GGA-PBEsol gives a 2-atom In cluster on Ru(0001), with a full layer of H in fcc hollows (minimum-energy configuration found, non-reacted with the surface) (remark: the same calculation in r2SCAN+rVV10 missed its lab check) an Eb = [n E_adatom/slab − E_cluster/slab − (n − 1) E_slab]/n of 0.04 eV, a reaction energy for cluster(N) → cluster(N−1) + isolated adatom, all adsorbed of 0.07 eV and a binding energy per atom relative to free atoms (positive = bound) of 2.59 eV.

rev-vdW-DF2 gives Cu_6 on clean Si(100)-p(2×2) with buckled dimers (minimum-energy configuration found, non-reacted with the surface) (remark: the same calculation in r2SCAN+rVV10 missed its lab check) an Eb = [n E_adatom/slab − E_cluster/slab − (n − 1) E_slab]/n of 0.37 eV, a formation energy per metal atom (reference: bulk metal) of 0.36 eV, a binding energy per atom relative to free atoms (positive = bound) of 3.24 eV, an E_4 + E_2 − EN (adsorbed clusters, N the total number of atoms) of 0.89 eV and an E_3 + E_3 − EN (adsorbed clusters, N the total number of atoms) of 0.75 eV.

GGA-PBEsol predicts that Fe_3 cluster on the clean Ti-terminated TiN(111) surface (minimum-energy configuration found, non-reacted with the surface) (remark: the same calculation in r2SCAN+rVV10 missed its lab check; the slab's magnetism may be an artefact) has an Eb = [n E_adatom/slab − E_cluster/slab − (n − 1) E_slab]/n of 0.30 eV, a reaction energy for cluster(N) → cluster(N−1) + isolated adatom, all adsorbed of 0.54 eV, a formation energy per metal atom (reference: bulk metal) of 0.67 eV and a binding energy per atom relative to free atoms (positive = bound) of 4.99 eV.

rev-vdW-DF2 predicts that Rh_n (n = 4) on an α-cristobalite SiO₂(101) slab carrying 4.9 surface Si-CH₃ units per nm² (minimum-energy configuration found, non-reacted with the surface) (remark: the same calculation in r2SCAN+rVV10 missed its lab check; an atom lies within the surface; rests on an intact structure that is metastable against reacting with the surface) has an Eb = [n E_adatom/slab − E_cluster/slab − (n − 1) E_slab]/n of 1.48 eV and a reaction energy for cluster(N) → cluster(N−1) + isolated adatom, all adsorbed of 2.99 eV.